{"formula": "oxygen vacancy near the a-HfO2/a-In3GaZn2O8 interface", "case": "0.0 Å deep in a-HfO2, measured from interface 2", "xc": "HISS", "remark": "one site in one model; one charge is only metastable; includes a wider rearrangement of the stack; a lower structure may be missing; the same calculation in HSE06 missed its lab check", "(+2/0) charge transition level above the a-In3GaZn2O8 VBM [eV]": 3.71}
{"formula": "oxygen vacancy near the a-Al2O3/a-In3GaZn2O8 interface", "case": "interface 2, depth 1.4 Å into a-Al2O3, 3 aluminum neighbors", "xc": "TASK", "remark": "one site in one model; one charge is only metastable; a nearby site is lower; a lower state of another sort isn't counted; includes a wider rearrangement of the stack; not converged with the cell's size; a lower structure may be missing; the same calculation in HSE06 missed its lab check", "(+2/+1) charge transition level above the a-In3GaZn2O8 VBM [eV]": 2.08}